DFT results

1. rutile SnO2(110), hydroxylated with 4.7 terminal OH/nm² and 4.7 bridging OH/nm², reaction O-H* + O-GaEt2* → (O)2GaEt* + C2H6 (later ligand exchange; following O-H* + GaEt3 → O-GaEt2* + C2H6; the grafted Ga is bonded to one O and one OH of the surface), in-plane supercell area 1.29 nm²: r2SCAN+rVV10 (remark: other bonds change too; sensitive to the slab's thickness) Bader charge of the reacting Ga atom at the transition state 1.61 e, Bader charge of the reacting C atom at the transition state -0.50 e
2. α-cristobalite SiO2(101) surface with 4.9 single silanol groups/nm², reaction O-GaCl2* + H2O → O-GaCl(OH)* + HCl (co-reactant's ligand exchange; following O-H* + GaCl3 → O-GaCl2* + HCl; the grafted Ga is bonded to one O and one OH of the surface), A_cell = 1.63 nm²: r2SCAN+rVV10 (remark: charges from the smooth valence density) Bader charge of the reacting Ga atom at the transition state 1.88 e, Bader charge of the reacting Cl atom at the transition state -0.70 e, Bader charge of the reacting O atom at the transition state -1.27 e, Bader charge of the reacting H atom at the transition state 0.64 e